Simulation summary

hexagonal B2Re(0001) [P63/mmc, no. 194] by DFT (r2SCAN) → r2SCAN molecular adsorption energy of CH4 -0.08 eV
BeCNb3 [Cmcm, no. 63] by DFT (r2SCAN) → formation energy -0.44 eV atom⁻¹
CaCd15Hg16O32 [C2/m, no. 12] by r2SCANh → calculated band gap 1.87 eV
AgCa12O32V7 [P1, no. 1] by DFT (r2SCAN) → crystal density 3.56 g/cm^3, energy above the lowest-energy combination of other phases 60 meV per atom, cohesive energy (E_coh) 5.76 eV atom⁻¹
IPrRh [P-3m1, no. 164] by r2SCAN+D4 → exfoliation energy normalised by in-plane area 10.7 meV Å⁻², exfoliation energy without dispersion correction 2.67 meV Å⁻²
CoSn3Ge8Te12 [P1] by r2SCAN+rVV10 → net magnetization 0.00 Bohr magnetons per atom
AuZn5 [P-62m, no. 189] by DFT (r2SCAN) → G-modulus 55 GPa, Young modulus 142 GPa
LiN5Ti4 [I4/m, no. 87] by r2SCAN, harmonic → r2SCAN wavenumber of the lowest Γ-point optical phonon (negative when imaginary) 173 cm⁻¹, highest Γ-point phonon frequency without LO-TO splitting (r2SCAN) 614 cm⁻¹, r2SCAN frequency of the softest cell-doubling mode (imaginary shown as negative) 142 cm⁻¹, largest-magnitude imaginary frequency in the r2SCAN phonon spectrum (shown as negative, 0 if none) 0 cm⁻¹, upper limit of the r2SCAN phonon spectrum 681 cm⁻¹, ⟨ω_ph⟩ (r2SCAN) 416 cm⁻¹
KMg3NaO4(10-1) [P-1, no. 2] by DFT (r2SCAN) → surface energy σ 0.73 J/m^2
TlAgTe [Pnma] by hybrid DFT (HSE06) → calculated band gap 1.11 eV
CoMo3Zr2(10-10) [P63/mmc, no. 194] by DFT (r2SCAN) → ΔE_F* (r2SCAN) -2.693 eV
Mg2TiO2(BO3) [Pbam] by a search for hops corrected in HSE06 (with a learned potential, which alone relaxed some or all structures) → copper interstitial migration energy along the most favorable pathway (HSE06) 0.71 eV